Calculations on Sb on the Mg site in PbMgSe2 [R-3m, no. 166] (site fraction 1/7) with r2SCAN meta-GGA (remark: doubtful) yield an energy of substitution of 3.5 eV.
Calculations on Te substituting for S (next to 3 Ta) in TaMoS4 [P-6m2] (1 in 16) with r2SCAN meta-GGA (remark: doubtful: it includes the strain energy of another functional's geometry) yield an energy of substitution of 1.5 eV.
With rev-vdW-DF2, we obtain for Cd on the Re site in ReRu3 [P6_3/mmc, no. 194] (site fraction 1/6) (remark: doubtful: it includes the strain energy of another functional's geometry) an energy of substitution of 2.3 eV.
With PET-OMat-S (machine-learned potential), we obtain for Te on the S site (next to 1 Cd and 3 Mg) in MgCdS2 [P3m1, no. 156] (site fraction 1/18) an energy of substitution of 1.1 eV.
With r2SCAN meta-GGA, we obtain for Si on the Al site in ScIn2AlN4 [P-42m, no. 111] (site fraction 1/4) (remark: doubtful) an energy of substitution of 1.1 eV.
Calculations on Bi on the Pb site in PbCdS2 [R-3m, no. 166] (site fraction 1/7) with DFT (PBEsol) (remark: doubtful) yield an energy of substitution of 1.0 eV.
With DFT (PBEsol), we obtain for Co on the Ag site in chalcopyrite silver aluminum disulfide (site fraction 1/8) an energy of substitution of 1.2 eV.
Calculations on Se on the N site in γ-germanium(IV) nitride [Fd-3m, no. 227] (site fraction 1/16) with DFT-LDA (remark: doubtful: it includes the strain energy of another functional's geometry) yield an energy of substitution of 4.1 eV.
Calculations on Ta substituting for Nb (site 5 of 8) in Nb2CN [Pm] (1 in 16) with r2SCAN+rVV10 (remark: doubtful: it includes the strain energy of another functional's geometry) yield an energy of substitution of -0.1 eV.
With DFT (PBE), we obtain for Bi substituting for S in W2SSe3 [P3m1] (1 in 4) (remark: doubtful: it includes the strain energy of another functional's geometry) an energy of substitution of 2.9 eV.
Calculations on N on the O site in rutile (titania) (site fraction 1/16) with SevenNet-0 (machine-learned potential) yield an energy of substitution of 4.4 eV.
With DFT (PBE), we obtain for Cs substituting for K in K2WCl6 [Fm-3m] (1 in 8) an energy of substitution of -0.2 eV.
With SevenNet-0 (machine-learned potential), we obtain for Cl substituting for S in Li5CuO2S [P4/mmm] (1 in 4) an energy of substitution of -0.7 eV.
Calculations on In on the Ga site in ZnAlGaSe4 [I-4, no. 82] (site fraction 1/5) with DFT (PBEsol) yield an energy of substitution of 0.2 eV.
Calculations on Ti on the Zr site in hafnium zirconate [P-4m2, no. 115] (site fraction 1/4) with DFT (PBEsol) yield an energy of substitution of 1.3 eV.
With r2SCAN meta-GGA, we obtain for In on the Sb site in Nb6BiSb [Pm-3, no. 200] (site fraction 1/4) an energy of substitution of 1.3 eV.
With DFT (PBE), we obtain for In on the Si site (next to 3 C) in CSi3 [R3m, no. 160] (site fraction 1/21) an energy of substitution of -0.4 eV.
Calculations on Hf on the La site in alpha-ThSi2-type lanthanum disilicide [I4_1/amd, no. 141] (site fraction 1/10) with DFT (PBE) yield an energy of substitution of 2.2 eV.
With DFT (PBE), we obtain for As on the Te site in HgZnSeTe [Pmm2, no. 25] (site fraction 1/8) an energy of substitution of 1.0 eV.
With DFT (PBEsol), we obtain for Sb on the Si site (next to 4 Ge, 3 Nb, 1 Si and 2 W) in NbWGeSi3 [Pm, no. 6] (site fraction 1/12) an energy of substitution of 1.5 eV.
With DFT (PBE), we obtain for Bi on the Mg site in Mg4SiGe [P4/mmm, no. 123] (site fraction 1/16) an energy of substitution of 1.6 eV.
Calculations on S on the N site (site 2 of 4) in Nb4WCN4 [P3m1, no. 156] (site fraction 1/16) with DFT (PBEsol) yield an energy of substitution of 2.4 eV.
With PET-OMat-S (machine-learned potential), we obtain for Ba on the Cs site in rock-salt caesium fluoride [Fm-3m, no. 225] (site fraction 1/16) an energy of substitution of -0.9 eV.
Calculations on P substituting for Te (site 2 of 3) in Cd2Zn4S3Te3 [Cm] (1 in 9) with DFT (PBE) (remark: doubtful) yield an energy of substitution of 0.9 eV.